Computed values

a free-standing (001) film of 6 cation layers cut from monoclinic (P21/c) HfO2, 2×1 cell, bare, doped with 1 Mg for Hf and 1 O vacancy per 53 Å² cell, dopants in the middle layers | r2SCAN+rVV10 (remark: not checked against measurements) | average ECN of Mg: 5.8 | mean Mg bond distance: 2.099 Å | average Bader charge on the magnesium atoms: 1.70 e | closest Mg-to-O-vacancy distance: 2.26 Å | average change in the vectors between bonded atoms far from any dopant: 0.05 Å